Calculated properties

## BaLaH₅ (I4₁md, #109)
HSE06 results
calculated VBM–CBM gap: 2.53 eV

## Li₂Fe₃Ni₉BP₆ (P6̄, #174)
r2SCAN results
maximum on-site magnetic moment: 2.63 Bohr magnetons
volume magnetization μ0M: 0.38 T
absolute spin polarisation at the Fermi level: 7 %
energy change from FM to the most stable non-FM ordering: 5 meV per magnetic atom